Calculated properties

LaCu2Ga in R-3m by hybrid DFT (HSE06) (remark: doubtful: it includes the strain energy of another functional's geometry) => formation energy -0.37 eV/atom
CsLaCdTe₃ in Cmcm, orthorhombic by DFT (r2SCAN) => formation energy -1.39 eV/atom
YRu₂Hg₃ in P6/mmm, hexagonal by PET-OMat-S (machine-learned potential) => formation energy 0.31 eV/atom
MgRuNi₂C in P4/mmm, tetragonal by WC (remark: doubtful: it includes the strain energy of another functional's geometry) => formation energy -0.14 eV/atom
Ba₃Te₂O₉ in R-3m, rhombohedral by DFT-PBEsol => formation energy -2.04 eV/atom
Na₂BaNb₂O₇ in I4/mmm, tetragonal by DFT-PBEsol => formation energy -2.68 eV/atom
Mg2NiCd in Fm-3m by MACE-MPA-0 (machine-learned potential) => formation energy -0.07 eV/atom
NbW₃S₂Se₆ in P-6m2, hexagonal by rev-vdW-DF2 => formation energy -0.71 eV/atom
Mn7Fe in Fm-3m by WC (remark: doubtful: it includes the strain energy of another functional's geometry) => formation energy 0.01 eV/atom
BaZrN2 in R-3m by RPA@r2SCAN => formation energy -1.24 eV/atom
Sn₂GeSeTe₂ in P3m1, trigonal by PET-MAD-S 1.6 (machine-learned potential) => formation energy -0.23 eV/atom
Nb₄MnCrB₄ in P4/m, tetragonal by OFR2 => formation energy -0.68 eV/atom
CrFeH in Pmma by SevenNet-l3i5 (machine-learned potential) => formation energy 0.05 eV/atom
TiRuNi2Si5 in P3m1 by WC (remark: doubtful: it includes the strain energy of another functional's geometry) => formation energy -0.48 eV/atom
PtPdNi₆Si₄ in Pm, monoclinic by DFT (r2SCAN) => formation energy -0.53 eV/atom
Ag₂MgGeS₄ in I-42m, tetragonal by PET-MAD-S 1.6 (machine-learned potential) => formation energy -0.54 eV/atom
WCo₂Al₃ in P4/mmm, tetragonal by DFT (r2SCAN) => formation energy -0.34 eV/atom
Ag₂SnGeTe₄ in Fmm2, orthorhombic by hybrid DFT (HSE06) (remark: doubtful: it includes the strain energy of another functional's geometry) => formation energy -0.13 eV/atom
Pb₂SnHf₃O₉ in P4/mmm, tetragonal by DFT (LDA) (remark: doubtful: it includes the strain energy of another functional's geometry) => formation energy -2.91 eV/atom
CsRbZn₂Bi₂ in P4mm, tetragonal by hybrid DFT (HSE06) (remark: doubtful: it includes the strain energy of another functional's geometry) => formation energy -0.31 eV/atom
Ba₇Y₃O₂ in Cmmm, orthorhombic by DFT-PBEsol => formation energy -0.64 eV/atom
Ba₂RuCdN in P4/mmm, tetragonal by GAM => formation energy -0.01 eV/atom
filled beta-cristobalite-type CsTaN2 in Fd-3m by PET-OMat-S (machine-learned potential) => formation energy -0.98 eV/atom
Nb4CrOsB4 in P4/m by rev-vdW-DF2 => formation energy -0.65 eV/atom
MgHg₃Se₄ in C2/m, monoclinic by hybrid DFT (HSE06) => formation energy -0.43 eV/atom
Sc₂CoGa in P4/mmm, tetragonal by hybrid DFT (HSE06) (remark: doubtful: it includes the strain energy of another functional's geometry) => formation energy -0.66 eV/atom
Al₄Se₄BrClI₂ in P1, triclinic by PET-OMAD-S (machine-learned potential) (remark: doubtful: it includes the strain energy of another functional's geometry) => formation energy -0.94 eV/atom
NaInBiH in P6₃mc, hexagonal by DFT (r2SCAN) => formation energy -0.21 eV/atom
YTaIr₂Sb₂ in Pmn2₁, orthorhombic by DFT-PBEsol => formation energy -0.74 eV/atom
Rh₆NiPt in Cmmm, orthorhombic by DFT (LDA) (remark: doubtful: it includes the strain energy of another functional's geometry) => formation energy 0.03 eV/atom
CrPt2Sn in Fm-3m by DFT-PBEsol (remark: not the ground state) => formation energy -0.19 eV/atom
Sr₄CdS₅ in I4/m, tetragonal by MS-PBEl (remark: doubtful: it includes the strain energy of another functional's geometry) => formation energy -1.83 eV/atom